Simulation summary

Crystal & Symmetry & Functional & Polycrystalline longitudinal sound velocity [km/s] & v$_{t}$ (polycrystal) [km/s] & Debye temperature from elastic wave velocities [K] \\
\hline
cubic AuGeSb & No. 198 & PET-OMat-S (machine-learned potential) & 3.175 & 1.380 & 163.3 \\